Simulation summary

## ordered Mg₀.₅Cd₀.₅Te (space group I4̄2d)
r²SCAN+rVV10 results
net magnetic moment: 0.00 μB/atom

## Be₂CuGaTe₄ (space group I4̄2m)
HSE06+D3 results
net magnetic moment: 0.00 μB/atom

## Hf₂NZn (space group Cmcm)
r²SCAN+rVV10 results
net magnetic moment: 0.00 μB/atom

## C₂LaRu₂ (space group I4/mmm)
r2SCAN results
net magnetic moment: 0.00 μB/atom

## Nb₃P₂ (space group P4/m)
r²SCAN+rVV10 results
net magnetic moment: 0.00 μB/atom

## KNiO₄P (space group Pna2₁)
r²SCAN+U results
net magnetic moment: 0.00 μB/atom

## AuBa₂O₄Sc (space group P4/mmm)
r2SCAN results
net magnetic moment: 0.00 μB/atom

## AlMoSi (space group P3₂12)
r2SCAN results
net magnetic moment: 0.00 μB/atom

## BaFeKNa₂O₁₈Si₄Ti₃ (space group P1)
r²SCAN+U results
net magnetic moment: 0.00 μB/atom

## Mg₂SrZn₄ (space group Immm)
r2SCAN results
net magnetic moment: 0.00 μB/atom

## BCrO₄Pb (space group Pnma)
r²SCAN+U results
net magnetic moment: 0.00 μB/atom

## RbCu2TaTe4 (space group Ama2)
r²SCAN+rVV10 results
net magnetic moment: 0.00 μB/atom

## IO₆PbRb (space group P6₃22)
r²SCANh results
net magnetic moment: 0.00 μB/atom

## Au₄Pa₃Zn₂ (space group C2/m)
r²SCAN+rVV10 results
net magnetic moment: 0.00 μB/atom

## GeO₂V (space group R3̄m)
r2SCAN results
net magnetic moment: 0.00 μB/atom

## Bi₆O₈S (space group R3̄)
r²SCANh results
net magnetic moment: 0.00 μB/atom